First-principles data

compound & symmetry & theory & result \\
\hline
C$_{16}$H$_{20}$Fe$_4$MoN$_4$O$_{20}$ & I$\bar{4}$2m & r2SCAN+rVV10 & m* of holes parallel to the (001) plane 24 m_e; m*$_h$,∥c 11 m_e \\
Na$_4$YPu$_3$S$_8$ & R$\bar{3}$m & r²SCAN & m* of holes parallel to the (001) plane 34 m_e \\
LiH2PO2 & C2/m & r2SCAN+rVV10 & b-axis hole effective mass 4.1 m_e; effective mass of holes at 20° to the ab-plane normal 5.0 m_e; m$_h$ at 20° to [100] 6.3 m_e \\
BaCaZnS$_3$ & Cmcm & r²SCAN & effective mass of holes in the a direction 0.98 m_e; m*$_h$,∥c 1.0 m_e; b-axis hole effective mass 1.8 m_e \\
ZnInGaTe$_2$Se$_2$ & P1 & r2SCAN+rVV10 & hole effective mass at 19 degrees from the crystallographic c direction 0.25 m_e; m$_h$ at 16° to [100] 1.3 m_e; hole effective mass m$_h$* at 18° from the b* axis 5.1 m_e \\
HoIBr2 & C2/m & r2SCAN+rVV10 & effective hole mass 3° away from the [101] direction 0.63 m_e; b-axis hole effective mass 1.9 m_e; effective hole mass 2° away from the [10$\bar{1}$] direction 3.6 m_e \\
C$_{22}$H$_{16}$N$_2$ & P$\bar{1}$ & r2SCAN+rVV10 & effective hole mass 18° away from the [101] direction 1.5 m_e; effective hole mass 15° away from the [10$\bar{1}$] direction 3.4 m_e; hole effective mass m$_h$* at 17° from the b* axis 8.7 m_e \\
arsenic monoselenide (AsSe) & P2$_1$2$_1$2$_1$ & r2SCAN+rVV10 & m*$_h$,∥c 0.97 m_e; b-axis hole effective mass 1.4 m_e; effective mass of holes in the a direction 1.9 m_e \\